DFT results

1. HfO2 [Pca21], N on O's site, charge +3, at a 3-fold site of O, C1 symmetry: r2SCAN meta-GGA average distance between the defect N atom and 2 neighboring O atoms 1.456 Å, total spin moment m_spin 0 μ_B
2. anatase titanium(IV) oxide, Ti-site Al neighboring O-site N, defect charge +4, C1 point symmetry: PBEsol at r2SCAN's lattice (remark: the structure may be metastable in r2SCAN) average distance between the defect N atom and 2 neighboring O atoms 1.269 Å, average distance between the defect Al atom and 2 neighboring O atoms 1.767 Å
3. cubic scandium sesquioxide [Ia-3], O-site N, defect charge +4, C1 point symmetry: RPBE at r2SCAN's lattice average distance between the defect N atom and 2 neighboring O atoms 1.373 Å